formula	symmetry	case	method	remark	mean electron effective mass [electron masses]
ZnRuLaBa₃O₈	Amm2	-	r2SCAN meta-GGA	doubtful	1.92
Bi3InSb2Te9	Cm	sheet, 2 layers	r²SCAN+D3(BJ)	-	0.52
Y4ScAlO9	P21/c	-	AM05	-	0.59
Ag₄C₄N₄TeS₃	Pm	-	r2SCAN meta-GGA	-	0.84
Hg₂Ag₄SiGeS₆Te₂	Pm	-	r2SCAN meta-GGA	-	0.13
ScNaAs₂O₇	C2	-	HSE06 hybrid DFT	-	0.52
Al₃GaSbPAs₂	Amm2	-	AM05	doubtful	0.21
BiCaBS₄	C2/m	-	r²SCAN+D3(BJ)	doubtful	0.44
HMnCl3	P-1	-	r²SCAN+rVV10	not the ground state; doubtful	1.57
MgCa₃S₂O₂	Cmmm	-	GGA-PBEsol	-	0.42
Ga₅NPAs₃	Cm	-	r²SCAN+D3(BJ)+SOC	doubtful: the gap is so narrow that the bands may be inverted	0.05
BeSrAsH	P3m1	-	r²SCAN+D3(BJ)	-	0.57
Al5GaTe6	Cm	-	r²SCAN+D3(BJ)	doubtful	0.29
MgCdTe2	I-42d	-	r2SCAN meta-GGA	-	0.16
CdMg₃SeTe₃	Amm2	-	r2SCAN meta-GGA	-	0.18
MgTeMoO₆	P2₁2₁2	two-dimensional (2D) nanosheet, thickness of 2 layers	r²SCAN+rVV10	-	1.15